Computed values

- O as an interstitial at the interface of NiSi2(001) on Si(001), 1.69×10¹⁴ per cm²: HSE06 (remark: a lone dopant may differ; an idealized interface; the same calculation in r2SCAN failed its lab check) energy of the interstitial configuration in the interior of silicon, measured from the primary interface site 0.15 eV, energy of an interstitial at the interface relative to the main interface site 0.00 eV, relative energy of an interstitial in the bulk of NiSi2 (main interface site as zero) 1.58 eV
- Al0.125Ga0.875As0.8125P0.1875/In0.25Ga0.75As0.3125P0.6875 on In0.25Ga0.75P(001): HSE06 with spin–orbit coupling ΔEc (second layer relative to the first layer) -0.045 eV, ΔEv (first layer relative to the second layer) 0.136 eV, calculated energy gap of the first layer 1.743 eV, calculated energy gap of the second layer 1.833 eV
- monolayer ZrNCl contacted by 1T-TaSe2: r2SCAN+rVV10 with HSE06 band edges (remark: this method failed a lab check: a barrier's change between two contacts, against spectra) electron barrier height 0.421 eV, hole barrier height 2.46 eV
- Pnma HfSi (210) with a Pnma NiSi (001) overlayer: r2SCAN+rVV10 W_sep 3.27 J m-2, minimum distance across the interface d_min 2.27 Å, contact potential difference V_CPD 0.29 eV